Simulation summary

Crystal & Space group & System & Method & Result & lab value \\
\hline
ordered WS$_{1.5}$Se$_{0.5}$ & Cm & - & DFT-LDA & calculated band gap 0.8 eV & - \\
ordered BiSbS$_{1.5}$Te$_{1.5}$ & Cm & - & r2SCAN+D3(BJ) & electron effective mass 0.17 m_e & - \\
Ga4P3As & R3m & Ge substituting for P (site 1 of 3), 1 in 12 & DFT (PBEsol) & lattice constant a 3.888 Å; lattice constant c 38.30 Å; mean distance from the doped site to its 4 nearest neighbours 2.405 Å; change in volume per atom 0.811 % & - \\
Y$_{3}$Sc$_{2}$InN$_{6}$ & Cm & - & DFT (PBE) & electron effective mass 0.26 m_e & - \\
RuCoAl$_{2}$ & P4/mmm & (110)-oriented surface, 4.1-Å-thick slab & DFT (PBEsol) & density of states within about 0.2 eV of the Fermi level 1.530 states/eV per atom & - \\
ordered Ge$_{0.25}$Si$_{0.75}$ & P2/m & - & DFT (PBE) & lattice constant a 6.445 Å; lattice constant b 3.906 Å; lattice constant c 6.753 Å; density 3.065 g/cm³; mean distance to the nearest neighbour 2.378 Å; β of the conventional cell 90.02 ° & - \\
gallium antimonide (GaSb) & - & (110)-oriented surface, 13.0-Å-thick slab & PBE+D3(BJ) & electron affinity 4.0 eV & electron affinity 4.06 eV (single crystal, (110) face, photoelectric threshold minus gap) \\
Zr$_{8}$CN$_{7}$ & P$\bar{1}$ & neutral Zr vacancy (site 4 of 4), 32-atom simulation cell, with respect to the elemental phases & PET-MAD-S 1.6 (machine-learned potential) & formation energy 3.1 eV & - \\
zinc-blende cadmium selenide & - & - & bond-order (force field) & highest zone-centre vibration of the computed cell 227.3 cm⁻¹ & - \\
Li2Si & R-3m & neutral Si vacancy, 24-atom cell & DFT (PBE) & density of states within about 0.4 eV of the Fermi level 0.258 states/eV per atom & - \\
HfTa$_{4}$NbC$_{6}$ & P2/m & O substituting for C (site 1 of 4), 1 out of 12 & r2SCAN meta-GGA & density of states within about 0.4 eV of the Fermi level 0.273 states/eV per atom & - \\
HfNi$_{4}$As$_{2}$ & P4$_{2}$/mnm & neutral Ni-on-Hf antisite defect, simulation box of 28 atoms & r2SCAN meta-GGA & density of states within about 0.4 eV of the Fermi level 0.676 states/eV per atom & - \\
MnAu$_{4}$ & I4/m & (110)-oriented surface, 4.5-Å-thick slab & DFT-LDA & density of states within about 0.2 eV of the Fermi level 0.318 states/eV per atom; spin polarisation near the Fermi level -32.29 %; largest spin moment on one atom 3.956 μB & - \\
Ru$_{5}$Rh & Pmm2 & Ag substituting for Rh, 25% Ag doping & optB88-vdW & density of states within about 0.4 eV of the Fermi level 0.969 states/eV per atom & - \\
CsCl-type iron monoaluminide & - & Si substituting for Al, 1 out of 16 & DFT (PBE) & substitution energy -0.6 eV & - \\
Al$_{3}$P$_{2}$As & P3m1 & - & DFT (PBEsol) & formation energy -0.5 eV/atom & - \\